First-principles data

## Ag4Hf3S8 (P213)
hybrid DFT (HSE06) results
calculated least direct gap: 2.18 eV

## rhombohedral BaTiO3
hybrid DFT (HSE06) results
calculated least direct gap: 4.51 eV
density: 5.98 g/cm³
energy above competing phases: -29 meV/atom
expt.: BaTiO3 (phase not stated): density 5.9 g/cm³ (described as isotropic); BaTiO3 (tetragonal, P4mm): smallest direct gap 3.13 eV (single crystal, 298 K, from k^2 extrapolation, optical absorption edge)

## Li3Ti4NbO12 (R3, no. 146)
hybrid DFT (HSE06) results
calculated least direct gap: 4.49 eV
calculated band gap with spin-orbit coupling: 4.39 eV

## Pb2DyTaO6 (P21/c, no. 14)
hybrid DFT (HSE06) results
remark: 4f levels left out
calculated least direct gap: 3.94 eV

## CdSiN2 (I-42d, no. 122)
hybrid DFT (HSE06) results
calculated least direct gap: 3.63 eV

## MgNbTe2Cl (P3m1, no. 156)
HSE06+D3 results
calculated least direct gap: 1.56 eV
density: 5.95 g/cm³
energy above competing phases: 125 meV/atom

## AlAsO4 (P2/c, no. 13)
hybrid DFT (HSE06) results
calculated least direct gap: 4.68 eV

## PbSe4 (P212121, no. 19)
hybrid DFT (HSE06) results
calculated least direct gap: 1.70 eV
calculated band gap with spin-orbit coupling: 1.58 eV

## VW6O12 (R-3, no. 148)
r²SCANh results
calculated least direct gap: 0.92 eV
calculated band gap with spin-orbit coupling: 0.91 eV
density: 9.97 g/cm³

## Cs3(P2O2F10)(PF6) (P-1, no. 2)
hybrid DFT (HSE06) results
calculated least direct gap: 6.63 eV

## RaIn4Se7 (P31, no. 144)
hybrid DFT (HSE06) results
calculated least direct gap: 2.05 eV

## Mg(OH)Br (P-3m1, no. 164)
hybrid DFT (HSE06) results
calculated least direct gap: 2.91 eV

## Cs2NiSe16 (P-4b2, no. 117)
hybrid DFT (HSE06) results
calculated least direct gap: 1.70 eV

## Zn2BiSb3 (P41, no. 76)
hybrid DFT (HSE06) results
calculated least direct gap: 1.19 eV

## delafossite CuInO2 (R-3m, no. 166)
hybrid DFT (HSE06) results
calculated least direct gap: 2.65 eV
calculated band gap with spin-orbit coupling: 1.70 eV
density: 6.37 g/cm³
energy above competing phases: -9 meV/atom

## Na3Li2SbO5 (C2/m, no. 12)
hybrid DFT (HSE06) results
calculated least direct gap: 4.34 eV